{"compound": "Zr3Ga2", "space_group": "P4/mbm", "method": "HSE06", "average DOS within approximately ±0.2 eV of the Fermi level [states/eV per atom]": 0.847}
{"compound": "Ru4Ni", "space_group": "Immm", "method": "r²SCAN", "average DOS within approximately ±0.2 eV of the Fermi level [states/eV per atom]": 0.928}
{"compound": "WMoP2As2", "space_group": "Cm", "method": "r²SCAN", "average DOS within approximately ±0.2 eV of the Fermi level [states/eV per atom]": 0.162}
{"compound": "HfNiGe2", "space_group": "Pmn2_1", "method": "WC", "average DOS within approximately ±0.2 eV of the Fermi level [states/eV per atom]": 0.407}